DFT results

* MgTiTaN3 (C2/m): r2SCAN ratio of the second-largest to the largest principal plasma energy 0.95, flat-surface solar absorptance 43 %, visible light transmission (VLT) at 200 nm film thickness 0.00 %, plasmonic figure of merit −ε′/ε″ at 555 nm 0.72, spectral reflectance at 555 nm 45 %, reflectance contrast between polarisations at 555 nm 33 points
* hexagonal B5BeZr3 (P-62m): r2SCAN mass per unit volume 5.79 g/cm³, energy above the lowest-energy combination of other phases -10 meV/atom, cohesion energy 6.70 eV atom⁻¹, total DOS at the Fermi energy 0.19 per eV per atom
* trigonal O6Re2Ti (P-31m): HSE06 computed E_g^dir 0.15 eV, computed band gap with SOC 0.00 eV
* 15R-zinc monosulfide (R3m), temperature: 300: r²SCAN+rVV10 lattice thermal conductivity along [001] at 300 K obtained by solving the BTE with r2SCAN force constants 30.48 W/mK; vs lab value: ZnS (zincblende, F-43m): thermal conductivity 0.264 W/(cm K) (273 K)